Simulation summary

Within LDA, Pb5S3Se3Sn in P4/mmm, No. 123 is found to have an average volume per atom of 26 A^3/atom.